We ran DFT (r2SCAN) on a dilute Sr impurity in ordered Zr0.5Ti0.5N (#123) (remark: it replaces Ti; with a chemical potential of -2.86 eV for the replaced atom) and found that its enthalpy of solution from the pure element is -0.46 eV.
We ran r2SCAN+rVV10 with HSE06 band edges on v_O in Bi3B5O12 (#62) (4c site at fractional coordinates (0.34, 0.25, 0.15), growth optimized for forming this defect) and found that its E_f(q = +2, EF = E_VBM) is -3.47 eV, its E_f(q = +1, EF = E_VBM) is -0.66 eV, its E_f(q = 0, EF = E_VBM) is 1.46 eV, its E_f(q = -1, EF = E_VBM) is 5.31 eV and its E_f(q = -2, EF = E_VBM) is 9.25 eV.
When Ti_Ga in β-gallium oxide (#12) (4i site at (0.34, 0, 0.19), under the growth conditions most favorable for the defect) is calculated with r2SCAN with HSE06 band edges (remark: further charges may be stable), the E_f(q = +1, EF = E_VBM) is -3.06 eV.
When CaAlO4B (130) (#37) (outermost layer O, subsurface Ca (out of CaB), B (out of CaB), O and 3 O, from the bulk band edges) is calculated with hybrid DFT (HSE06), the conduction band minimum below the vacuum level is 1.18 eV.